Simulation summary

| compound | space group | functional | wavenumber of the most intense infrared band [cm-1] | IR intensity of the most intense mode [km/mol] | infrared intensity sum [km/mol] | largest ω$_{LO}$ among the polar modes [cm-1] |
|---|---|---|---|---|---|---|
| triclinic V$_5$W$_3$O$_{20}$ | P1, triclinic | r2SCAN+U and HSE06 | 596 | 4773 | 36953 | 1062 |
| Na4CoAuO5 | Cmcm | r2SCAN+U and HSE06 | 558 | 608 | 3858 | 769 |